First-principles data

1. ScInGa2O6 (R3, No. 146), R3 atomic arrangement with 100% mixed pairs: DFT (PBE) (remark: doubtful: it includes the strain energy of another functional's geometry) relative energy taking the R3 atomic ordering with 25% unlike-species pairs as zero 2.848 meV atom⁻¹
2. In2GaAlS6 (R3, No. 146), R3 atomic arrangement with 50% mixed pairs: DFT (PBEsol) relative energy taking the R3 atomic ordering with 25% unlike-species pairs as zero 10.60 meV atom⁻¹